First-principles data

| Formula | Space group | System | Theory | Result | experiment |
|---|---|---|---|---|---|
| Sb$_{2}$Te$_{3}$ | R$\bar{3}$m | nanosheet, 3 layers | r²SCAN+D4 | electron affinity 4.25 eV | - |
| beta-GaSe | P6$_{3}$/mmc | nanosheet, 2 layers | PBE+D3 | electron affinity 3.94 eV | GaSe (phase not stated): electron affinity 3.35 eV |
| Ta$_{3}$CN$_{2}$ (010) surface | Amm2 | 9.2 Å film | DFT-PBE | surface energy 3.05 J/m2 | - |
| In$_{5}$Ga$_{2}$P$_{7}$ | Cm | point defect Pb$_{\mathrm{In}}$ (site 3 of 3), 1 in 10 | DFT-PBEsol | substitution energy 1.48 eV | - |